rev-vdW-DF2 predicts that the (001) face of Co2Ge (space group P4/nmm, no. 129) (d_slab = 17.5 Å) has an electron work function of 4.76 eV.
PBEsol+SOC predicts that the (110) face of Fe2Ni3Cu (space group P4/mmm, no. 123) (d_slab = 3.5 Å) has an electron work function of 4.73 eV.
rVV10 gives PdSnSe4 (space group P2/m, no. 10) a formation energy per atom of -0.29 eV per atom.
DFT (PBEsol) predicts that a neutral Al-on-Ga antisite (site 1 of 4) in Ga4Al3As7 (space group Imm2) (28-atom cell, from the pure elements) has a formation enthalpy of -0.25 eV.
DFT (PBEsol) predicts that a neutral Co monovacancy in FeCo2S4 (space group I4_1/amd, no. 141) (supercell size: 28 atoms) has an average DOS within approximately ±0.4 eV of the Fermi level of 0.638 states/eV per atom.
PET-OMat-S (machine-learned potential) predicts that Hf2ZrAuN (space group P4/mmm, no. 123) has an average volume per atom of 17.3 A^3/atom.
r2SCAN meta-GGA gives Sc2LiAgHf2Se8 (space group Imm2, no. 44) an effective mass of electrons of 0.44 m0.
PET-OMat-S (machine-learned potential) gives MoCrC (space group P3m1, no. 156) a lowest zone-centre optic mode frequency (negative when imaginary) of 213.8 1/cm.
optB88-vdW gives MoRuAl (space group I4mm, no. 107) an average DOS within approximately ±0.4 eV of the Fermi level of 0.513 states/eV per atom.
r2SCAN+rVV10 predicts that Sb substituting for Ti in 1T-TiS2 (space group P-3m1) (1 in 9) has a substitutional energy of 4.27 eV.
HSE06 hybrid DFT gives Ta7Mo (space group I4/mmm, no. 139) (remark: doubtful: it includes the strain energy of another functional's geometry) a formation energy per atom of -0.04 eV per atom.
r2SCAN meta-GGA predicts that SrPtAu11 (space group P-1, no. 2) has an a of 5.679 Å, a cell length b of 7.120 Å and a unit cell dimension c of 7.229 Å.
HSE06@PBE predicts that ordered Ga0.8Al0.2As (space group Imm2, no. 44) has a theoretical E_gap of 1.48 eV. When Ga0.8Al0.2As (alloy, F-43m) is measured, the band gap is 1.76 eV (film, low temperature, -400 mV bias, photocurrent onset).
DFT-LDA predicts that the (10-10) face of MoCo5 (space group P-62m, no. 189) (d_slab = 11.3 Å) has an average DOS within approximately ±0.2 eV of the Fermi level of 1.496 states/eV per atom, a DOS spin polarization near E_F of -37.69 % and a highest spin magnetic moment among all atomic sites of 1.427 Bohr magnetons.
HSE06 hybrid DFT predicts that the (0001) face of ScHf2Zr4 (space group R-3m, no. 166) (d_slab = 17.9 Å) (remark: doubtful: it includes the strain energy of another functional's geometry) has a surface energy γ of 1.82 J m-2.
HSE06 hybrid DFT predicts that a neutral Y vacancy (site 1 of 3) in LaY3O6 (space group R3) (30-atom cell) has a theoretical widest DOS gap near the Fermi level E_F of 3.871 eV, a theoretical ε(lowest unoccupied) − ε(highest occupied) of 0.275 eV, a total spin magnetic moment of the cell of 3 Bohr magnetons and a highest spin magnetic moment among all atomic sites of 0.683 Bohr magnetons.